DFT results

When a B interstitial defect in monoclinic Mg₂C₃ [C2/m] is calculated with DFT (r2SCAN) (remark: with one C atom pushed out of its site, with the framework broken), the binding energy of one added B atom is -2.49 eV. We ran hybrid DFT (HSE06) on InGaN2 [I-42d] and found that its volume is 13.3 Å³/atom. We ran DFT (r2SCAN) on triclinic CsGeTaS₅ [P1̄] and found that its density is 4.11 g/cm³, its energy above competing phases is -14 meV/atom and its cohesive energy is 4.44 eV/atom. When CsGeTaS5 (P-1) is measured, the density is 4.363 g/cm³ (triclinic, calculated from X-ray cell). We ran DFT (r2SCAN) on monoclinic Nd₃Pd₅Sn₅ [C2/m] and found that its bulk modulus is 97 GPa. We ran DFT (r2SCAN) on cubic perovskite SrTaO₃ and found that its bulk modulus is 201 GPa. When the (10-11) surface of Sr17CaCu18P18 [P-3m1] is calculated with DFT (r2SCAN), the surface energy is 1.05 J/m2. We ran DFT (r2SCAN) on orthorhombic Mn₅Ge [Cmmm] and found that its density is 6.52 g/cm³, its energy above competing phases is 23 meV/atom, its cohesive energy is 3.42 eV/atom and its states at Fermi level is 0.56 per eV per atom. When the (110) surface of AgAlTe2 [I-42d] is calculated with r2SCAN+rVV10, the semilocal electron affinity is 3.45 eV and the semilocal ionisation energy is 5.36 eV. When trigonal MnFeAl [P3̄m1] (no spin) is calculated with DFT (r2SCAN), the volume is 11.1 Å³/atom. We ran revTPSS on CaNiGe [P21/c] and found that its net moment is 0.00 μB/atom. We ran DFT (r2SCAN) on LiLa4NiO8 [Cmmm] and found that its net moment is 0.00 μB/atom. We ran DD-r2SCANH with spin-orbit coupling on trigonal Mg₂CdO₃ [P3̄m1] and found that its calculated band gap is 4.92 eV.